| compound | case | theory | indium–phosphorus separation along the bond to the leaving group [Å] | magnitude of the imaginary wavenumber [cm⁻¹] | length of the partially formed In-F bond [Å] | angle between the incoming and leaving groups at the reaction center [deg] |
|---|---|---|---|---|---|---|
| second transition state for In–P bond cleavage in In(OH)₂(H₂O)-PH₂ (InP cluster model) by HF in aqueous solution | 4 further explicit waters, etchant at 1 mol/L, a path on which the metal first binds the new group; at this point: In-F forms | B3LYP-D4/C-PCM | 2.618 | 50 | 3.329 | 68 |